Formula & Space group & System & Method & Theoretical smallest direct gap [eV] & measured \\
\hline
calcium sulphide (CaS) & P6$_{3}$/mmc & -0.5% strain applied along the [11$\bar{2}$0] axis & DD-PBE0 & 4.264 & unstrained CaS (Fm-3m): smallest direct gap 5.3 eV \\
CaMg$_{2}$P$_{2}$ & P$\bar{3}$m1 & -2.4% strain applied along the [0001] axis & GLLB-SC & 3.675 & - \\
aluminum monosulfide (AlS) & Pnnm & - & r2SCAN0 & 3.484 & - \\
SnPb3STeSe2 & Pmm2 & +2% uniaxial strain along [100], other dimensions held & TASK & 1.136 & - \\
Cs$_{2}$K$_{3}$NaH$_{4}$F$_{2}$ & C2 & +0.5% (001) biaxial strain & DFT-HSE06 & 4.292 & - \\
Al$_{3}$P$_{2}$Sb & I$\bar{4}$m2 & +2% strain applied along the [001] axis & DFT-HSE06 & 1.857 & - \\
iridium diarsenide (IrAs$_{2}$) & P2$_{1}$/c & constrained to the CoAs$_{2}$ lattice & DFT-r2SCAN & 1.383 & - \\
zinc-blende aluminium phosphide & - & sheared by +1.5% between the [110] and [001] axes & DFT-PBEsol & 3.075 & unstrained AlP (F-43m): smallest direct gap 3.6 eV (298 K, at zone centre) \\
Zn2CdSe2Te & Cmc21 & - & r2SCAN-L & 1.318 & - \\
AgMgAsS$_{4}$ & I$\bar{4}$ & - & DFT-HSE06 & 3.031 & - \\
Ba3SSe2 & Immm & - & DFT-HSE06 & 3.130 & - \\
CaZnSbH & R$\bar{3}$m & - & DFT-HSE06 & 2.272 & - \\
CsLaMo$_{2}$O$_{8}$ & P$\bar{3}$m1 & - & BEEF-vdW & 4.143 & - \\
lithia (Li$_{2}$O) & P4$_{2}$/mnm & +1% (001) biaxial strain & DFT-PBEsol & 3.362 & - \\
GaAl$_{3}$PAs$_{3}$ & Cm & - & r2SCAN0 & 3.355 & - \\
Cs2KRbCa4Sb4 & I4mm & -0.5% uniaxial strain along [100] & r2SCANh & 2.429 & - \\